Crystal	Symmetry	Theory	Result
cesium cerium tin selenide CsCeSnSe3	P2_1/m, no. 11	r²SCAN+rVV10	E_hull 23 meV/atom; cohesive energy E_c 4.27 eV per atom; ρ 4.79 g cm⁻³; heat of formation with spin-orbit effects included -1.482 eV per atom
C4H10Cl2S2Zn	P2_1/c, no. 14	r²SCAN+rVV10	b-axis electron effective mass 2.8 mₑ; conduction-band effective mass at 8° from the c axis 3.3 mₑ; m_n* at 8° to the bc-plane normal 4.9 mₑ
barium gold zinc antimonide Ba3Au2Zn2Sb4	P-3m1, no. 164	r²SCAN+rVV10	calculated band gap including spin-orbit coupling 0.00 eV
KCuRuF6	C2	DFT-HSE06	calculated bandgap 2.25 eV
PuMo2Si2C	P4/mmm	DFT-r2SCAN	unscreened Drude plasma energy 2.51 eV; lowest bare plasma energy over all polarisations 2.26 eV; first (lowest) plasmon energy 17.68 eV; solar absorptance α_s (opaque) 45 %; VLT (10 nm film) 21 %; bandwidth of hyperbolic dispersion 0.00 eV
CaYNi2P2	P-3m1	DFT-r2SCAN	modulus of elasticity in shear 59.0 GPa; Young's modulus 150 GPa; Poisson's ratio 0.27; ρ 4.95 g cm⁻³; bulk modulus under hydrostatic loading 106 GPa; universal anisotropy factor A_U 0.21
iridium silver boride Ir4Ag2B3	Amm2, no. 38	DFT-r2SCAN	mean interband ε″ (800–2500 nm) 27
Zr4BiN2S	P-6m2, no. 187	DFT-r2SCAN	bandwidth of hyperbolic dispersion 0.00 eV; mean interband ε″ (800–2500 nm) 38
Sc2Ra3O5F2	I4/mmm, no. 139	DFT-HSE06	calculated bandgap 4.84 eV
CaPdCuAl intermetallic	R3m, no. 160	DFT-r2SCAN	Drude plasma energy ħΩ_p 6.34 eV; rms Fermi velocity ⟨v_F²⟩^(1/2) 7.88 ×10⁵ m/s; λ × ρ_0 10.6 ×10⁻¹⁶ Ω m²; lowest plasma frequency ω_p 3.95 eV; maximum plasma frequency 7.25 eV; electrical resistivity times electron mean free path (ρ·λ) for transport along the best axis 8.45 ×10⁻¹⁶ Ω m²
Cs2LiTiF6	C2/m	r²SCAN+U shifted to the HSE06 gap	index of refraction at 589 nm along a principal axis tilted 16° from a 1.51; n (E ∥ b, λ = 589 nm) 1.51; 589 nm refractive index for polarization 17° off the c-axis 1.52
Sr2Ag7In	P-4m2	DFT-r2SCAN	Bader partial charge averaged over Sr sites 1.42 e; Bader partial charge averaged over Ag sites -0.43 e; Bader partial charge averaged over In sites 0.17 e
AgGa4Al3 intermetallic	C2/m, no. 12	DFT-r2SCAN	bandwidth of hyperbolic dispersion 0.00 eV; mean interband ε″ (800–2500 nm) 87
CrVP2O8F2	P-1, no. 2	r²SCAN+U	hole effective mass along a direction 6° from [1−1−1] 1.1 mₑ; hole mass m_h at 11° off the b-axis 1.9 mₑ; hole effective mass at 27° from the a* axis 34 mₑ
Ba2Mg2Pd intermetallic	C2/c, no. 15	DFT-r2SCAN	Mg quadrupolar coupling constant C_Q (absolute value) 5.26 MHz; highest ν_NQR(Mg) 1.47 MHz; zz component of the Pd electric-field-gradient tensor in its principal axis system -6.24 ×10²¹ V/m²; EFG asymmetry parameter η at the Pd site 0.40; Pd quadrupolar coupling constant C_Q (absolute value) 99.6 MHz; highest ν_NQR(Pd) 29.0 MHz
Ga3PdRhSc3Ge	P-6, no. 174	DFT-r2SCAN	mean interband ε″ (800–2500 nm) 28
LaIn2Ge	P4mm	DFT-r2SCAN	interband contribution to ε_2 at 0.5 eV 21; interband contribution to ε_2 at 0.75 eV 27; interband contribution to ε_2 at 1 eV 28; interband contribution to ε_2 at 1.25 eV 28; interband contribution to ε_2 at 1.5 eV 24; interband contribution to ε_2 at 2 eV 26
TaRhZn	P63/mmc	DFT-r2SCAN	5d-projected local density of states at the Fermi level per eV per tantalum atom 1.05; 4d-projected local density of states at the Fermi level per eV per rhodium atom 0.53; 3d-projected local density of states at the Fermi level per eV per zinc atom 0.013
LuAsSe	Pnma, no. 62	DFT-r2SCAN	zz component of the Lu electric-field-gradient tensor in its principal axis system 4.72 ×10²¹ V/m²; EFG asymmetry parameter η at the Lu site 0.23; Lu quadrupolar coupling constant C_Q (absolute value) 399 MHz; highest ν_NQR(Lu) 85.0 MHz; zz component of the As electric-field-gradient tensor in its principal axis system -31.5 ×10²¹ V/m²; EFG asymmetry parameter η at the As site 0.17
barium zinc silicide Ba2ZnSi	Amm2, no. 38	DFT-r2SCAN	wavelength of the reflectance dip 650 nm; reflectance at the dip 39 %
YMg5Au6 intermetallic	P2/m, no. 10	DFT-r2SCAN	unscreened Drude plasma energy 6.22 eV; lowest bare plasma energy over all polarisations 5.68 eV; first (lowest) plasmon energy 10.35 eV; plasmonic figure of merit −ε′/ε″ at 633 nm 1.8; solar absorptance α_s (opaque) 18 %; VLT (10 nm film) 30 %
CaPdIn5 intermetallic	P4/mmm, no. 123	DFT-r2SCAN	3d-projected local density of states at the Fermi level per eV per calcium atom 0.31; 4d-projected local density of states at the Fermi level per eV per palladium atom 0.17; 5s-projected local density of states at the Fermi level per eV per indium atom 0.085; 5p-projected local density of states at the Fermi level per eV per indium atom 0.29
strontium indium germanide Sr3In4Ge2	C2/m, no. 12	DFT-r2SCAN	mean interband ε″ (800–2500 nm) 14
platinum aluminum oxide Pt3AlO8	R-3m, no. 166	r²SCAN+rVV10	elastic tensor component C11 345 GPa; elastic tensor component C12 105 GPa; elastic tensor component C13 35.2 GPa; elastic tensor component C33 56.3 GPa; elastic tensor component C44 15.7 GPa; elastic tensor component C14 5.9 GPa
copper palladium chloride CuPdCl6	C2/m, no. 12	r²SCAN+U+rVV10	net spin moment 0.00 μB per atom
indium gallium chromium chloride In2GaCrCl6	R-3, no. 148	r²SCAN+U+rVV10 shifted to the HSE06 gap	n_∞ 2.20; ion-clamped dielectric constant 4.82; index of refraction at 589 nm 2.35; static electronic birefringence 0.004; birefringence at 589 nm 0.008; E_onset (direct absorption, α = 1/μm) 2.82 eV
TaFe4Ga intermetallic	F-43m, no. 216	DFT-r2SCAN	J_s 1.17 T; spin polarization ratio at the Fermi level 22 %
BaAuZn2Ga	I4mm	DFT-r2SCAN	calculated bandgap 0.00 eV
La2MgIr2 intermetallic	P4/mbm, no. 127	DFT-r2SCAN	L* value 80; CIELAB red-green coordinate a* 0.00; b* (CIELAB color) 0.00; CIELAB chroma C* 0.00
ScPt2 intermetallic	I4_1/amd, no. 141	DFT-r2SCAN	absorption cross section per unit volume of a small sphere in water from 400 to 700 nm 10 μm²/μm³; absorption cross section per unit volume of a small sphere in water from 700 to 1350 nm 4.5 μm²/μm³
ScNiRuGa	F-43m	DFT-r2SCAN	3d-projected local density of states at the Fermi level per eV per scandium atom 0.17; 3d-projected local density of states at the Fermi level per eV per nickel atom 0.26; 4d-projected local density of states at the Fermi level per eV per ruthenium atom 0.23; 4s-projected local density of states at the Fermi level per eV per gallium atom 0.004; 4p-projected local density of states at the Fermi level per eV per gallium atom 0.14
MoFeNi intermetallic	C2/m, no. 12	DFT-r2SCAN	NN Mo–Fe separation 2.54 Å; NN Mo–Ni separation 2.56 Å